{"formula": "bare W(110)", "case": "reaction Mo(NMe2)4 → C8H23MoN4* + H* (by C-H scission; Mo(NMe2)4 = tetrakis(dimethylamido)molybdenum) at a full inhibitor layer of acetic acid (bound by AcOH → C2H3O2* + ½ H2; 7.4 per nm²), 1.48 nm² cell, gas at 10 Pa", "xc": "transition-state theory on rev-vdW-DF2//r2SCAN+rVV10", "remark": "not checked against measurements; from a constrained structure, not a true saddle; the inhibitors move aside, over an unknown barrier; with estimated vibrations", "Arrhenius activation energy of the reaction from the adsorbed state (250 °C) [eV]": 4.83, "log10 of the rate constant of the reaction from the adsorbed state in s⁻¹ (250 °C)": -38.0, "log10 of the reaction probability per collision (250 °C)": -53.1}
{"formula": "W(110)/a-Al₂O₃/W(110)", "case": "Al atom (bonded to 3 O at 1.81 to 2.02 Å and 1 W at 2.69 Å; 2.6 Å into the amorphous Al2O3 from the electrode's outer plane) in a stack", "xc": "r2SCAN ΔSCF", "remark": "atoms' shifts narrowly missed their lab check; one small model of the interface; the stack has a lower, rebuilt form; the shift's zero is unsure by a few tenths of an eV; the frozen core made Al's shifts 12% off in test molecules", "core-level Al 2p binding-energy shift (relative to the mean line 3 to 5.5 Å from the metal in the amorphous Al2O3) [eV]": -1.62}